DFT results

Formula & Space group & Theory & Result \\
\hline
ScHfAu$_{2}$ intermetallic & P4/mmm, #123 & r²SCAN & DOS at the Fermi level (SOC included) 0.86 per eV per atom \\
ordered LaSb$_{0.75}$As$_{0.25}$ & Cmmm, #65 & r2SCAN+rVV10 & shear elastic modulus 35.7 GPa; tensile modulus 89.4 GPa; Poisson's ratio σ 0.25; density 6.18 g/cm³; bulk modulus 60.1 GPa; universal elastic anisotropy (A$_{U}$) 1.3 \\
barium zirconium titanium oxide (Ba$_{3}$ZrTi$_{2}$O$_{9}$) & P$\bar{3}$m1, #164 & GW (G0W0 from r2SCAN) & calculated energy gap 3.86 eV \\
C$_{6}$H$_{4}$Cu$_{2}$N$_{4}$S$_{2}$ & P2$_{1}$/c, #14 & r2SCAN+rVV10 & distance between the nearest carbon and hydrogen atoms 1.08 Å; distance between the nearest carbon and nitrogen atoms 1.17 Å; distance between the nearest carbon and sulfur atoms 1.65 Å; distance between the nearest copper and nitrogen atoms 1.89 Å \\
nickel cobalt telluride (NiCo$_{3}$Te$_{8}$) & R$\bar{3}$m, #166 & r2SCAN+rVV10 & interband contribution to ε$_{2}$ at 0.5 eV 21; interband contribution to ε$_{2}$ at 0.75 eV 25; interband contribution to ε$_{2}$ at 1 eV 26; interband contribution to ε$_{2}$ at 1.25 eV 24; interband contribution to ε$_{2}$ at 1.5 eV 16; interband contribution to ε$_{2}$ at 2 eV 17 \\
scandium manganese germanide (ScMnGe$_{2}$) & Pbam, #55 & r²SCAN & elastic stiffness constant C$_{44}$ 68.8 GPa; elastic stiffness constant C$_{55}$ 78.0 GPa; elastic stiffness constant C$_{66}$ 68.2 GPa \\
Ba2Ag6Ga3 & P-62m & r²SCAN & average imaginary part of the interband relative permittivity (800–2500 nm) 37 \\
Ba$_{2}$Ag$_{3}$ZnSn$_{4}$ intermetallic & P$\bar{4}$m2, #115 & r²SCAN & Ba 5d projected DOS at the Fermi level (states/eV per Ba atom) 0.42; Ag 4d projected DOS at the Fermi level (states/eV per Ag atom) 0.083; Zn 3d projected DOS at the Fermi level (states/eV per Zn atom) 0.011; Sn 5s projected DOS at the Fermi level (states/eV per Sn atom) 0.049; Sn 5p projected DOS at the Fermi level (states/eV per Sn atom) 0.59 \\